When an ordered monolayer of the amine C10H6F17N (R-NH2 → RNH2*, R = 1H,1H,2H,2H-perfluorodecyl) on (111) face of bare nickel is calculated with r2SCAN+rVV10 on rev-vdW-DF2 geometries (remark: not checked against measurements; a small difference, which magnifies errors), the differential reaction energy per molecule from 2.40 to 2.75 molecules/nm² (negative = favorable) is -1.2 eV and the differential reaction energy per molecule from 2.75 to 3.21 molecules/nm² (negative = favorable) is -2.5 eV.
When the Si–Si oxidation reaction between the HO₂⁻ anion and the SiH₂(SiH₃)–SiH₃ molecular cluster model of silicon in water (stepwise oxidative pathway, 1 M etchant, 6 added explicit waters) is calculated with r2SCAN-D4/SMD//B3LYP-D4 (remark: this method missed its lab check), the ΔG(separated reactants → reactant complex) at 25 °C is 32.7 kJ mol⁻¹, the free energy of the Si–O bond-forming transition state TS1 relative to the isolated reactants at 25 °C is 34.9 kJ mol⁻¹, the ΔG (separated reactants → intermediate, bond uncleaved, T = 25 °C) is 23.5 kJ mol⁻¹, the Gibbs free energy of TS2 (Si–O bond formation, Si–Si and O–O bond cleavage) relative to the separated reactants at 25 °C is 23.5 kJ mol⁻¹ and the Gibbs free energy change from the separated reactants to the product complex at 25 °C is -482.3 kJ mol⁻¹.
We ran LAK on r2SCAN geometries on rutile GeO2 (P42/mnm) with H on 1.04% of the O sites (7.5×10²⁰ cm⁻³) (periodic array of neutral dopants, at the undoped r2SCAN lattice, no spin-orbit coupling) (remark: not checked against measurements) and found that its EF relative to the CB edge (undoped host, equal number of excess electrons, jellium countercharge) is 0.874 eV.
We ran r2SCAN on B incorporated on the Ge sublattice (B_Ge) in alpha-quartz germanium(IV) oxide (space group #152) (charge -1, C2 symmetry, local vibrational mode: the 4th highest of 4, mostly of atoms other than the defect's B, in a phonon gap) and found that its mode kinetic energy fraction on O at 1.49 Å from the defect B atom (higher value of 2 such neighbors) is 0.18, its fraction of the mode's kinetic energy on an O atom 1.49 Å from the defect's B (smaller fraction of 2 such atoms) is 0.16, its normalized kinetic energy distribution (KED) weight in the mode for a neighboring O atom 1.47 Å away from the defect's B is 0.15, its normalized kinetic energy distribution (KED) weight in the mode for a neighboring O atom 1.48 Å away from the defect's B is 0.12 and its fractional contribution of the defect's boron atom to the kinetic energy of the mode is 0.05.
When Al on Si's site next to a vacancy of Si in 4H-SiC (space group P63mc) (on the hexagonal site of Si and the quasi-cubic site of Si, net spin 1 μB at charge 0 and 2 μB at charge -1, in a metastable form at charge 0) is calculated with HISS (remark: the same atoms are lower as another defect; may be a broken-symmetry spin state; the spin is unsure; the pair isn't bound at some charges; such values missed their lab check), the vertical transition energy for radiative electron capture, initial charge state 0 is 2.53 eV, the vertical defect-to-conduction-band transition energy, initial charge -1 is 3.35 eV, the vertical emission energy for recombination of a valence band hole with the defect in charge state -1 is 0.33 eV and the vertical photoionization energy for hole emission from charge state 0 is 1.15 eV.
We ran RPBE on hexagonal titanium diboride (space group #191) (AlB₂-type, uniaxial tension along [101̄0], other stress components relaxed) (remark: not checked against measurements) and found that its engineering tensile strain at peak stress is 15 %.
We ran RPBE//rev-vdW-DF2 on SiH3Cl adsorbed on Si-terminated Mo3Si(110) precovered with 5.9 I per nm² (1.35 nm² cell) (remark: the same calculation in rev-vdW-DF2 missed its lab check on clean surfaces; it binds differently on the clean surface) and found that its coverage-induced change in adsorption energy from the clean surface (positive if weaker) is 1.01 eV.
We ran HSE06+D3(BJ)//r2SCAN+rVV10 on a single Co adatom on Si(100)-(2×1), with one OH and one H on each dimer, and every OH on the same side of the row (reactive adsorption included) (remark: the same calculation in r2SCAN+rVV10 missed its lab check; an atom lies within the surface; it reacts with the surface, and a lower structure may well be missing) and found that its adsorption energy relative to the isolated gas-phase atom (positive = exothermic) is 2.28 eV.